First-principles data

Crystal	Space group	Method	Remark	Result
Na2La2Mn2AlO10	I4mm, #107	r²SCAN	with most of the surface rearranged	crystal elongation from the Wulff construction 1; particle flatness (Wulff model) 1.23; dominant facet family's share of the equilibrium crystal shape (ECS) area 36 %; mean specific surface energy of the Wulff polyhedron 0.87 J/m²; formation energy ΔEf for a 5 nm crystallite -2.531 eV/atom; sphericity of the equilibrium crystal shape 0.89
MnGa4	Im-3m, #229	r²SCAN	with most of the surface rearranged	crystal elongation from the Wulff construction 1; particle flatness (Wulff model) 1; mean specific surface energy of the Wulff polyhedron 1.16 J/m²; formation energy ΔEf for a 5 nm crystallite 0.017 eV/atom
Sc6Sb5Se	C2/m, #12	r2SCAN+rVV10	-	crystal elongation from the Wulff construction 1; particle flatness (Wulff model) 1; mean specific surface energy of the Wulff polyhedron 0.70 J/m²; formation energy ΔEf for a 5 nm crystallite -1.096 eV/atom; sphericity of the equilibrium crystal shape 0.81
Ti3GaO	Cmcm, #63	r²SCAN	-	crystal elongation from the Wulff construction 1.13; particle flatness (Wulff model) 1.02; dominant facet family's share of the equilibrium crystal shape (ECS) area 41 %; mean specific surface energy of the Wulff polyhedron 1.92 J/m²; formation energy ΔEf for a 5 nm crystallite -1.249 eV/atom; sphericity of the equilibrium crystal shape 0.93
Ti9C2O4	P-3c1	r²SCAN	-	crystal elongation from the Wulff construction 1.09; particle flatness (Wulff model) 1; dominant facet family's share of the equilibrium crystal shape (ECS) area 41 %; mean specific surface energy of the Wulff polyhedron 2.04 J/m²; formation energy ΔEf for a 5 nm crystallite -1.629 eV/atom; sphericity of the equilibrium crystal shape 0.96
YAg6F12	R-3	r²SCAN	-	crystal elongation from the Wulff construction 1; particle flatness (Wulff model) 1.06; dominant facet family's share of the equilibrium crystal shape (ECS) area 39 %; mean specific surface energy of the Wulff polyhedron 0.32 J/m²; formation energy ΔEf for a 5 nm crystallite -1.859 eV/atom; sphericity of the equilibrium crystal shape 0.93
Ba2Gd2Co6B6Br	P4/nmm	r²SCAN	-	crystal elongation from the Wulff construction 1; dominant facet family's share of the equilibrium crystal shape (ECS) area 96 %
Sc3VO	P4/mmm	r²SCAN	-	crystal elongation from the Wulff construction 1.03; particle flatness (Wulff model) 1; mean specific surface energy of the Wulff polyhedron 1.41 J/m²; formation energy ΔEf for a 5 nm crystallite -1.024 eV/atom; sphericity of the equilibrium crystal shape 0.95
Ta15SnGeC14	P-3m1, #164	r²SCAN	-	crystal elongation from the Wulff construction 1; particle flatness (Wulff model) 28.43; dominant facet family's share of the equilibrium crystal shape (ECS) area 94 %; sphericity of the equilibrium crystal shape 0.24
ordered HgTe0.75S0.25	P-4m2, #115	r2SCAN+rVV10	with most of the surface rearranged	crystal elongation from the Wulff construction 1.15; particle flatness (Wulff model) 1; dominant facet family's share of the equilibrium crystal shape (ECS) area 56 %; mean specific surface energy of the Wulff polyhedron 0.22 J/m²; formation energy ΔEf for a 5 nm crystallite -0.089 eV/atom
Ti4Al2Bi	Fmmm, #69	r²SCAN	-	crystal elongation from the Wulff construction 1.03; particle flatness (Wulff model) 1.25; dominant facet family's share of the equilibrium crystal shape (ECS) area 29 %; mean specific surface energy of the Wulff polyhedron 1.29 J/m²; formation energy ΔEf for a 5 nm crystallite -0.013 eV/atom; sphericity of the equilibrium crystal shape 0.94
ordered K0.5Na0.5ThMg2P2N	P4mm, #99	r2SCAN+rVV10	-	crystal elongation from the Wulff construction 1
Cr2ZrTe4	Cm, #8	r2SCAN+rVV10	-	crystal elongation from the Wulff construction 1.12; particle flatness (Wulff model) 1.29; dominant facet family's share of the equilibrium crystal shape (ECS) area 35 %; mean specific surface energy of the Wulff polyhedron 0.54 J/m²; formation energy ΔEf for a 5 nm crystallite -0.526 eV/atom; sphericity of the equilibrium crystal shape 0.89
RbHf5N6	P6_3/mmc, #194	r²SCAN	-	crystal elongation from the Wulff construction 1; particle flatness (Wulff model) 8.12; dominant facet family's share of the equilibrium crystal shape (ECS) area 81 %; mean specific surface energy of the Wulff polyhedron 0.55 J/m²; sphericity of the equilibrium crystal shape 0.49
UB6O12	P2_1/c, #14	r²SCAN	with most of the surface rearranged	crystal elongation from the Wulff construction 1.1; particle flatness (Wulff model) 1.12; dominant facet family's share of the equilibrium crystal shape (ECS) area 46 %; mean specific surface energy of the Wulff polyhedron 0.45 J/m²; formation energy ΔEf for a 5 nm crystallite -2.601 eV/atom; sphericity of the equilibrium crystal shape 0.90
Cs2MgS3	Pbcm, #57	r2SCAN+rVV10	-	crystal elongation from the Wulff construction 1.86; particle flatness (Wulff model) 1.1; dominant facet family's share of the equilibrium crystal shape (ECS) area 31 %; mean specific surface energy of the Wulff polyhedron 0.31 J/m²; formation energy ΔEf for a 5 nm crystallite -1.218 eV/atom; sphericity of the equilibrium crystal shape 0.87
Mn2Pd5Sn	Pbam, #55	r²SCAN	-	crystal elongation from the Wulff construction 1.01; particle flatness (Wulff model) 1; dominant facet family's share of the equilibrium crystal shape (ECS) area 30 %; mean specific surface energy of the Wulff polyhedron 1.43 J/m²; formation energy ΔEf for a 5 nm crystallite -0.342 eV/atom; sphericity of the equilibrium crystal shape 0.94
GdBiO3	R-3, #148	r²SCAN	-	crystal elongation from the Wulff construction 1; particle flatness (Wulff model) 2.63; dominant facet family's share of the equilibrium crystal shape (ECS) area 48 %; mean specific surface energy of the Wulff polyhedron 0.43 J/m²; formation energy ΔEf for a 5 nm crystallite -2.388 eV/atom; sphericity of the equilibrium crystal shape 0.78
Sr2ThIr8PbGe6Si2	P4mm, #99	r²SCAN	-	crystal elongation from the Wulff construction 1; particle flatness (Wulff model) 3.24; dominant facet family's share of the equilibrium crystal shape (ECS) area 60 %; mean specific surface energy of the Wulff polyhedron 0.79 J/m²; formation energy ΔEf for a 5 nm crystallite -0.524 eV/atom; sphericity of the equilibrium crystal shape 0.74
ZrNb5C6	C2/m, #12	r²SCAN	-	crystal elongation from the Wulff construction 1; particle flatness (Wulff model) 1; mean specific surface energy of the Wulff polyhedron 1.59 J/m²; formation energy ΔEf for a 5 nm crystallite -0.533 eV/atom; sphericity of the equilibrium crystal shape 0.81
La3Zn22	I4_1/amd, #141	r2SCAN+rVV10	-	crystal elongation from the Wulff construction 1.02; particle flatness (Wulff model) 1; dominant facet family's share of the equilibrium crystal shape (ECS) area 20 %; mean specific surface energy of the Wulff polyhedron 1.43 J/m²; formation energy ΔEf for a 5 nm crystallite -0.134 eV/atom; sphericity of the equilibrium crystal shape 0.98
RbTa8B2Te8	Pmn2_1, #31	r²SCAN	-	crystal elongation from the Wulff construction 7.52; particle flatness (Wulff model) 1.51; dominant facet family's share of the equilibrium crystal shape (ECS) area 76 %; formation energy ΔEf for a 5 nm crystallite -0.569 eV/atom
Lu4Ni3Si3I	P6_3/mmc, #194	r²SCAN	-	crystal elongation from the Wulff construction 1; dominant facet family's share of the equilibrium crystal shape (ECS) area 67 %; mean specific surface energy of the Wulff polyhedron 0.63 J/m²
TiRu7O16	Immm, #71	r²SCAN	-	crystal elongation from the Wulff construction 1.21; particle flatness (Wulff model) 1.06; mean specific surface energy of the Wulff polyhedron 1.31 J/m²; formation energy ΔEf for a 5 nm crystallite -1.320 eV/atom; sphericity of the equilibrium crystal shape 0.88
Al7O9	P-3, #147	r²SCAN	with most of the surface rearranged	crystal elongation from the Wulff construction 1; particle flatness (Wulff model) 1.91; dominant facet family's share of the equilibrium crystal shape (ECS) area 42 %; mean specific surface energy of the Wulff polyhedron 1.19 J/m²; formation energy ΔEf for a 5 nm crystallite -2.880 eV/atom; sphericity of the equilibrium crystal shape 0.86
Sc2Nb2AlC2Cl	R-3m, #166	r²SCAN	-	crystal elongation from the Wulff construction 1; dominant facet family's share of the equilibrium crystal shape (ECS) area 97 %; relative area of the {0001} form in the equilibrium morphology 97 %
CsTa68S8	Cmmm, #65	r²SCAN	-	crystal elongation from the Wulff construction 1; particle flatness (Wulff model) 21.07; dominant facet family's share of the equilibrium crystal shape (ECS) area 91 %; mean specific surface energy of the Wulff polyhedron 0.28 J/m²; sphericity of the equilibrium crystal shape 0.29
PbSn7Te8	Pmmm, #47	r2SCAN+rVV10	-	crystal elongation from the Wulff construction 1.09; particle flatness (Wulff model) 1.03; mean specific surface energy of the Wulff polyhedron 0.34 J/m²; formation energy ΔEf for a 5 nm crystallite -0.214 eV/atom; sphericity of the equilibrium crystal shape 0.89
SrSc4O6	Cmcm	r²SCAN	-	crystal elongation from the Wulff construction 1.11; particle flatness (Wulff model) 1.09; dominant facet family's share of the equilibrium crystal shape (ECS) area 34 %; mean specific surface energy of the Wulff polyhedron 1.03 J/m²; formation energy ΔEf for a 5 nm crystallite -3.327 eV/atom; sphericity of the equilibrium crystal shape 0.92
Sc3ZrN4	Cmmm, #65	r²SCAN	-	crystal elongation from the Wulff construction 1.02; particle flatness (Wulff model) 1; mean specific surface energy of the Wulff polyhedron 1.45 J/m²; formation energy ΔEf for a 5 nm crystallite -2.008 eV/atom; sphericity of the equilibrium crystal shape 0.81
ScZr2N3	Immm	r²SCAN	-	crystal elongation from the Wulff construction 1.02; particle flatness (Wulff model) 1; mean specific surface energy of the Wulff polyhedron 1.57 J/m²; formation energy ΔEf for a 5 nm crystallite -1.880 eV/atom; sphericity of the equilibrium crystal shape 0.81
GeTe3	Pmm2, #25	r2SCAN+rVV10	-	crystal elongation from the Wulff construction 1.15; particle flatness (Wulff model) 1.08; dominant facet family's share of the equilibrium crystal shape (ECS) area 26 %; mean specific surface energy of the Wulff polyhedron 0.30 J/m²; formation energy ΔEf for a 5 nm crystallite 0.129 eV/atom; sphericity of the equilibrium crystal shape 0.95